Simulation summary

r2SCAN+SOC gives YMgCu4 in F-43m (r2SCAN structure) an areal ballistic conductance for transport normal to the (001) plane of 0.527 ×10¹⁵ S/m², an areal ballistic conductance for transport normal to the (110) plane of 0.584 ×10¹⁵ S/m² and an areal ballistic conductance for transport normal to the (111) plane of 0.585 ×10¹⁵ S/m².
HSE06 gives Mg_{Sn} in rutile tin(IV) oxide (charge 0, spin 1, about C2v symmetry, nucleus: Sn with 6 O at 2.05 to 2.08 Å, 4.82 Å from the atom with the most spin, mean of 4 alike) (remark: the isotropic part lacks core polarization) an A(¹¹⁹Sn) principal value (smallest in magnitude) of 5.98 MHz, an intermediate-magnitude principal component of the tin-119 hyperfine interaction of 7.06 MHz and a largest-magnitude principal value of the ¹¹⁹Sn hyperfine tensor of 7.15 MHz.
ωB97X-D3(BJ) predicts that gaseous Me2S2⁺ (doublet, cation of: dimethyl disulfide) has an E_ZPE of 2.129 eV.
LAK on r2SCAN geometries predicts that an O atom (bonded to 1 In, 2 Ga and 1 Zn; to 1 In and 2 Ga without the defect; 3.91 Å from the defect) at interstitial H (charge +1; as a hydroxyl; nearest metals Zn at 2.5 Å, Zn at 2.7 Å, Zn at 2.8 Å, In at 2.9 Å and Ga at 3.6 Å) in amorphous In-Ga-Zn oxide (In:Ga:Zn = 4:2:3) (remark: such values missed their lab check; a learned potential made the glass) has a C_Q(¹⁷O) of -4.44 MHz.
r2SCAN+rVV10 predicts that the added Al atom (originally bonded to 5 F) carrying 2 Me2amd (the surface has 2 F fewer; Me2amd = N,N'-dimethylacetamidinate) on α-AlF3(01-12) with one added AlF3 unit (1.92 nm² cell) (remark: a state may be metastable) has a Bader net atomic charge (NAC) of Al of 2.58 e, a net Bader charge of all ligands of -1.54 e, an outward relaxation of the Al atom of 0.69 Å, a shortest Al–surface bond length of 1.77 Å and a remaining back-bond count of the Al atom to the surface of 2.
optB88-vdW//PBE0-D3(BJ) predicts that the gas-phase reaction Al(CH3CH(CH2)CH3)Br2 → Al(CH3)Br2 + CH3CHCH2 (remark: not checked against measurements) has a molar reaction enthalpy at 298 K of 73.4 kJ/mol.
BEEF-vdW on rescaled rev-vdW-DF2 geometries predicts that near-surface N diffusion into the Si-terminated (112) slab of tetragonal MoSi2 (initial state: most stable surface site, final state: most stable subsurface site down to 2.15 Å, moving atom: the most weakly adsorbed of 4 N per cell (4.8 nm⁻²), others remain adsorbed) (remark: not checked against measurements) has an overall energy barrier without zero-point correction of 2.02 eV.
RPBE//rev-vdW-DF2 gives SiClCH2CHCH2* → CH2CHCH2* + SiCl* on Si-terminated NiSi2(111) an energy barrier for the surface reaction from the adsorbed initial state of 0.53 eV.